Computed values

## BiGa$_2$S$_4$ in P4/nnc, No. 126, self-trapped hole polaron
r2SCAN results
trapping energy: 0.29 eV
level above valence band: 0.89 eV
distortion energy: 0.60 eV

## FeNi8 in I4/mmm, (301) surface, ending in FeNi8 over FeNi8
r2SCAN results
tensile surface stress averaged over directions: 2.3 N/m

## (101) Fe$_5$B$_3$ surface in I4/mcm, No. 140, B termination above Fe, B and Fe
r2SCAN results
work function: 4.72 eV

## MgGeO$_3$ ilmenite, electron trapped by its own lattice distortion
r2SCAN results
remark: no self-trapped carrier was found
trapping energy: 0.00 eV

## CaAl2O4 in P21/m, Si on Al's site, site 2e at 0.84 0.25 0.89, in the growth that favours it most
r²SCAN with HSE06 band edges results
remark: further charges may be stable
formation energy with Fermi level at valence band top (charge +1): -2.72 eV
formation energy with Fermi level at valence band top (charge -1): 10.61 eV

## CuAsO$_4$ in C2/m, No. 12, hydrogen interstitial
r²SCAN+rVV10 with HSE06 band edges results
unpaired electrons (charge +1): 0.00
unpaired electrons (charge 0): 1

## (010) BaYCuSe$_3$ surface in Cmcm, No. 63, a half-occupied layer of Ba termination above a half-occupied layer of Ba and 2 Se
r²SCAN+rVV10 results
tensile surface stress averaged over directions: -0.1 N/m

## ZrFe$_4$P$_2$ in P4$_2$/mnm, No. 136
r2SCAN results
net moment: 1.34 μB/atom

## stannite Cu2ZnGeS4 in I-42m, Zn vacancy
r²SCAN with HSE06 band edges results
remark: further charges may be stable
unpaired electrons (charge -1): 1
unpaired electrons (charge -2): 0.00

## MgZnO2 in R-3m
r2SCAN results
nearest neighbours (Mg–O): 2.10 Å
nearest neighbours (Zn–O): 2.14 Å

## monoclinic ZrO$_2$, complex of calcium replacing zirconium and germanium replacing zirconium
HSE06 results
net spin moment (charge -2): 0 μB
net spin moment (charge -4): 0 μB

## alpha-ZnP$_2$ in P4$_3$2$_1$2, No. 96, phosphorus vacancy defect, Wyck. 8b, frac. coords. 0.01 0.02 0.37
r²SCAN with HSE06 band edges results
unpaired electrons (charge +1): 0.00
unpaired electrons (charge 0): 1
unpaired electrons (charge -1): 0.00

## HgCdTe$_2$ in Pmn2$_1$, No. 31, cadmium self-interstitial, at the chemical potential limit most favorable to the defect
r²SCAN+rVV10 with HSE06 band edges results
remark: further charges may be stable
formation energy with Fermi level at valence band top (charge +2): 0.64 eV
formation energy with Fermi level at valence band top (charge +1): 1.09 eV

## (0001) BaMgAu$_2$Zn$_2$ surface in P$\bar{3}$m1, No. 164, AuZn termination above Mg and, on the other side, Ba termination above AuZn
r2SCAN results
mean surface energy: 0.85 J/m²
mean tensile surface stress averaged over directions: 0.0 N/m

## Al$_5$As$_3$S$_3$ in Pmm2, No. 25, arsenic vacancy defect, Wyckoff 1c, x = 0.5, y = 0, z = 0.26
r²SCAN with HSE06 band edges results
remark: further charges may be stable
transition level above valence band (+3/+1): 0.04 eV
transition level below conduction band (+3/+1): 2.27 eV
transition level above valence band (+1/-1): 1.10 eV
transition level below conduction band (+1/-1): 1.20 eV

## (0001) Hf$_3$NbAl$_8$ surface in R3m, No. 160, Hf termination above Al, Hf and 3 Al
r2SCAN results
work function: 3.57 eV

## Ag$_2$ZnSiTe$_4$ in I$\bar{4}$, No. 82, tellurium vacancy defect
DD-RSH-CAM results
transition level above valence band (+2/0): 0.13 eV
transition level below conduction band (+2/0): 1.68 eV
transition level above valence band (0/-2): 1.29 eV
transition level below conduction band (0/-2): 0.52 eV

## La3AlCrS7 in P21, (100) surface, ending in La over LaS2, from the bulk band edges
r2SCAN results
electron affinity: 2.30 eV

## Zn$_2$O(SO$_4$) in C2/m, No. 12, (001) surface plane, O termination above S, from the bulk band edges
r2SCAN results
electron affinity: 4.61 eV

## Lu3ScO6 in R-3, Zr on Sc's site, site 3b at 0 0 0.5, in the growth that favours it most
r²SCAN with HSE06 band edges results
remark: further charges may be stable
formation energy with Fermi level at valence band top (charge +1): -4.26 eV
formation energy with Fermi level at valence band top (charge 0): 0.87 eV
formation energy with Fermi level at valence band top (charge -1): 6.21 eV
formation energy with Fermi level at valence band top (charge -2): 12.13 eV
formation energy with Fermi level at valence band top (charge -3): 18.03 eV

## (100) Sc$_4$C$_3$ surface in I$\bar{4}$3d, No. 220, a half-occupied layer of C termination above 2 Sc, from the bulk band edges
HSE06 results
electron affinity: 2.18 eV

## Ba$_4$In$_2$Te$_2$Se$_5$ in P4/mbm, No. 127, nickel replacing indium
r²SCAN+rVV10 with HSE06 band edges results
unpaired electrons (charge 0): 3
unpaired electrons (charge -1): 2
unpaired electrons (charge -2): 1

## (10$\bar{1}$0) BaGaGe surface in P6$_3$/mmc, No. 194, 0.5 Ba (out of 2 Ba) termination above Ga (out of GaGe), Ge (out of GaGe), 1.5 Ba (out of 2 Ba) and GaGe
r2SCAN results
surface energy: 0.78 J/m2

## 4H-SiC in P63mc, Ga on Si's site next to a vacancy of Si
HSE06 results
remark: Ga_Si–v_Si(-1) can rearrange into a lower defect; Ga_Si–v_Si can rearrange into a lower defect
transition level above valence band (-1/-2): 1.71 eV
transition level below conduction band (-1/-2): 1.43 eV

## (01$\bar{1}$2) Rh$_3$ZnIn$_3$ surface in R$\bar{3}$m, No. 166, a half-occupied layer of RhZnIn termination above Rh$_2$In$_2$
r2SCAN results
tensile surface stress averaged over directions: 1.8 N/m

## (0001) TeSe$_2$ surface in R$\bar{3}$m, No. 166, Se termination above Te, from the bulk band edges
r²SCAN+rVV10 results
ionization energy: 5.43 eV

## (010) ScPd$_2$Sn$_2$ surface in Pmmn, No. 59, ScPd$_2$Sn$_2$ termination above ScPd$_2$Sn$_2$
r2SCAN results
outer atoms move out from slab middle (Sc): -0.11 Å
outer atoms move out from slab middle (Sn): 0.05 Å

## Sn$_5$W$_8$O$_{22}$ in P6$_3$/m, No. 176, hydrogen interstitial, at the chemical potential limit most favorable to the defect
r²SCAN with HSE06 band edges results
remark: further charges may be stable
formation energy with Fermi level at valence band top (charge +1): -0.69 eV
formation energy with Fermi level at valence band top (charge -1): 4.29 eV

## Ca$_3$Si$_8$P$_{14}$ in P2$_1$/c, No. 14, selenium replacing phosphorus, crystallographic site 4e at (0.41, 0.1, 0.29), synthesis conditions most favoring the defect
r²SCAN with HSE06 band edges results
formation energy with Fermi level in mid gap: 1.65 eV

## tetradymite (Bi$_2$Te$_2$S) in R$\bar{3}$m, No. 166, sulfur vacancy hopping, ion charge: -2, path: the easiest
r²SCAN+rVV10 on a learned potential's paths results
migration barrier: 1.50 eV

## (20$\bar{1}$) TaW$_8$Mo$_3$ surface in C2/m, No. 12, a half-occupied layer of Ta termination above Mo
r2SCAN results
surface energy: 3.95 J/m2

## (0001) Zr$_5$AlSn$_3$ surface in P6$_3$/mcm, No. 193, Zr$_3$Sn$_3$ termination above Zr$_2$Al and, on the other side, Zr$_2$Al termination above Zr$_3$Sn$_3$
r2SCAN results
mean surface energy: 1.73 J/m²
mean tensile surface stress averaged over directions: 1.5 N/m